{"formula": "SrPtCl6", "sg": "C2/c, #15", "xc": "r2SCAN+rVV10", "nearest-neighbour Pt–Cl distance [Å]": 2.33, "nearest-neighbour Sr–Cl distance [Å]": 2.97}
{"formula": "Nb3FeN", "sg": "Cmcm, #63", "xc": "r²SCAN", "nearest-neighbour Nb–N distance [Å]": 2.17, "nearest-neighbour Nb–Fe distance [Å]": 2.54}
{"formula": "Ti4Zn3", "sg": "P6/mmm, #191", "xc": "r²SCAN", "shortest Ti–Ti distance [Å]": 2.29, "shortest Zn–Zn distance [Å]": 2.52, "nearest-neighbour Ti–Zn distance [Å]": 2.84}
{"formula": "Sc6SbP2S3", "sg": "C2/m, #12", "xc": "r²SCAN", "nearest-neighbour Sc–S distance [Å]": 2.57, "nearest-neighbour Sc–P distance [Å]": 2.60, "nearest-neighbour Sc–Sb distance [Å]": 2.81}
{"formula": "BaCaMgZn", "sg": "F-43m, #216", "xc": "r²SCAN", "nearest-neighbour Ba–Mg distance [Å]": 3.49, "nearest-neighbour Ba–Zn distance [Å]": 3.49, "nearest-neighbour Ca–Mg distance [Å]": 3.49}
{"formula": "Mn7SiO12", "sg": "I41/acd, #142", "xc": "r2SCAN+U", "nearest-neighbour Si–O distance [Å]": 1.62, "nearest-neighbour Mn–O distance [Å]": 1.87}
{"formula": "HfGe2", "sg": "P6222, #180", "xc": "r²SCAN", "shortest Ge–Ge distance [Å]": 2.75, "nearest-neighbour Hf–Ge distance [Å]": 2.77}
{"formula": "Bi2CuTiO6", "sg": "P21/c, #14", "xc": "r2SCAN+U", "nearest-neighbour Ti–O distance [Å]": 1.95, "nearest-neighbour Cu–O distance [Å]": 1.98, "nearest-neighbour Bi–O distance [Å]": 2.24}
{"formula": "Y2HfN3", "sg": "I4/mmm, #139", "xc": "r²SCAN", "nearest-neighbour Hf–N distance [Å]": 2.24, "nearest-neighbour Y–N distance [Å]": 2.35}
{"formula": "SrPdZn2", "sg": "Cmcm, #63", "xc": "r²SCAN", "nearest-neighbour Pd–Zn distance [Å]": 2.59, "nearest-neighbour Sr–Pd distance [Å]": 3.03}
{"formula": "G-phase Mg6Ni16Si7", "xc": "r²SCAN", "nearest-neighbour Ni–Si distance [Å]": 2.29, "nearest-neighbour Mg–Ni distance [Å]": 2.70}
{"formula": "Nb3S4", "sg": "P-3m1, #164", "xc": "r2SCAN+rVV10", "nearest-neighbour Nb–S distance [Å]": 2.46}
{"formula": "La2Pt3AuAs4", "sg": "P-4m2, #115", "xc": "r²SCAN", "nearest-neighbour Pt–As distance [Å]": 2.48, "nearest-neighbour Au–As distance [Å]": 2.63, "nearest-neighbour La–As distance [Å]": 3.33}
{"formula": "BaAu2Al2", "sg": "I4/mmm, #139", "xc": "r²SCAN", "nearest-neighbour Au–Al distance [Å]": 2.63, "nearest-neighbour Ba–Au distance [Å]": 3.55}
{"formula": "Sc4GeBiTe2", "sg": "P2/m, #10", "xc": "r2SCAN+rVV10", "nearest-neighbour Sc–Ge distance [Å]": 2.73, "nearest-neighbour Sc–Bi distance [Å]": 2.90, "nearest-neighbour Sc–Te distance [Å]": 2.92}
{"formula": "Pd2SnGe", "sg": "Pmc21", "xc": "r²SCAN", "nearest-neighbour Pd–Ge distance [Å]": 2.48, "nearest-neighbour Pd–Sn distance [Å]": 2.65}